Simulation summary

gaseous IrI(CO), name: carbonyliodoiridium | CCSD(T)//ωB97X-D3(BJ) (remark: not checked against measurements; probably a little low, as the bonds to iodine come out too short) | anion vertical detachment energy: 3.54 eV
bare Ru(0001), methoxo(methyl)bis(methylcyclopentadienyl)hafnium adsorbed on a full inhibitor layer of acetylacetone (enol) (bound by Hacac → C5H7O2* + ½ H2; 2.5 per nm²), less one molecule per cell,, 1.57 nm² cell, gas at 10 Pa | transition-state theory on rev-vdW-DF2//r2SCAN+rVV10 (remark: not checked against measurements; with estimated vibrations) | log10 of the equilibrium fractional coverage by the intact molecule, ignoring reactions (250 °C): -6.4
interstitial H in amorphous In-Ga-Zn oxide (In:Ga:Zn = 10:1:1), charge -1, with H bonded to Ga at 1.63 Å, and 2.56 Å from the nearest O | r²SCAN (remark: a learned potential made the glass; this method's wavenumbers just missed their lab check) | highest harmonic wavenumber of H: 1617 cm-1 | Bader charge of H: -0.46 e
rutile SnO2 (space group P42/mnm), Al on Sn's site next to a vacancy of O, charge +2, spin 1/2, about Cs symmetry, nucleus: Al with 5 O at 1.79 to 2.03 Å, part of the defect, 2.03 Å from the atom with the most spin | DD-PBE0 on HSE06 geometries | quadrupole coupling eQVzz/h of ²⁷Al: 9.65 MHz | net spin on the atom (in its Voronoi cell): -0.010 electrons
the aqueous reaction CH3C(O)OOH + SiH2(GeH3)2 → CH3COOH + SiH(OH)(GeH3)2, undissociated molecules at 1 mol/L in pure water, no explicit solvent | LC-ωPBE-D3(BJ)/SMD//B3LYP-D4 (remark: checked against only a few measurements) | Gibbs energy of reaction at 25 °C: -406.4 kJ/mol
a shorted capacitor of polar (Pca21) Hf0.5Zr0.5O2 (111) between Ru(0001) electrodes, 6 cation planes thick, ordered alloy, hcp Ru strained to fit the film, abrupt single-domain model, polarization counted from cubic fluorite, with 1/4 O removed for each outermost cation at its top interface | TASK on r2SCAN+rVV10 geometries (remark: not checked against measurements) | difference between the polarities in the two interfaces' mean electron barrier (polarized up minus down): -0.03 eV
Mo(O2CH)2⁺ + O2CH⁻ channel in the electron-impact ion-pair dissociation of gas-phase Mo(O2CH)3 | r2SCAN-D4//ωB97X-D3(BJ) (remark: not checked against measurements) | thermochemical threshold energy at 0 K: 8.61 eV
tetragonal (P42/nmc) ZrO2 with Ca on 3.12% of the cation sites and compensating vacancies on 1.56% of the O sites, clamped to the polar phase's (111) plane at +3% biaxial strain, in its own lowest orientation, one quasi-random Zr31CaO63 cell | r2SCAN+rVV10 (remark: this method missed its lab check; the tetragonal cell is distorted, and is tetragonal only on average; linear only in small fields) | mean static permittivity (at fixed strain): 39.7 | static permittivity normal to the film (at fixed strain, with its fourfold axis at about 55° to the film's normal): 29.2 | lowest principal static permittivity (at fixed strain): 20.9 | middle principal static permittivity (at fixed strain): 35.9 | highest principal static permittivity (at fixed strain): 62.3
Mo_2 on unpassivated Si(100) p(2×2) (buckled-dimer reconstruction), lowest-energy 2D structure, lying flat | r2SCAN+rVV10 (remark: may include a change of the surface itself) | shortest Mo-Mo distance within the cluster: 2.21 Å | shortest distance to a surface Si atom: 2.56 Å | net Bader charge on the cluster: 0.96 e | net Hirshfeld spin moment on the cluster: 0.0 μB | adhesion energy against the free cluster frozen in this shape (positive if bound): 6.80 eV
an O vacancy in amorphous Ga-Zn oxide (Ga:Zn = 5:1), 174-atom sample no. 6 | HSE06 (relaxed in HSE06) (remark: a learned potential made the glass; not checked against measurements; the RPA puts such levels lower in energy) | transition level below conduction band (+2/0, between each charge's most stable site): 0.39 eV
hydrogenated amorphous silicon carbide (SiC:H) with 42% H (modelled as Si40C44H60), reaction Si-Si + H2 → Si-H + H-Si of one molecule with one Si-Si bond, at one 2.28 Å bond picked as typical, with the attacked Si bonded to 2 C and 2 Si, and the leaving Si to 3 C and 1 Si at angles of 103°, 112° and 117° to the bond | PBE0-D3(BJ) on r2SCAN+rVV10 geometries (remark: barely checked against measurements; the glass is a bond-switching model; other bonds change too; probably about 0.2 eV too low, to judge by coupled cluster on molecules; leaves out any barrier to the bond's final parting) | transition-state energy (relative to the free gas and the empty glass): 2.59 eV | activation barrier (from the molecule's lowest state beside the bond): 2.58 eV
the reaction SiClF* → SiCl* + F* on Si-terminated C54-TiSi2(111) precovered with 17.6 Si per nm², 1.36 nm² cell | r2SCAN+rVV10//rev-vdW-DF2 (remark: the same calculation in rev-vdW-DF2 missed its lab check on clean surfaces' barriers; the layer has a lower arrangement that the search missed; the surface itself rearranges; the layer rearranges into a lower form than its reference; the search may have missed a lower arrangement of the layer) | energy of the transition state less that on the clean surface, both relative to the gas: -0.71 eV